Simulation summary

## NbZr5 (space group Pmmm)
DFT (LDA) results
N(E) within ~0.2 eV of E_F: 1.357 states/eV per atom

## CIn2O (space group P3m1)
DFT-PBE results
N(E) within ~0.2 eV of E_F: 0.202 states/eV per atom
mean magnitude of the group velocity on the Fermi surface: 3.949 10⁵ m/s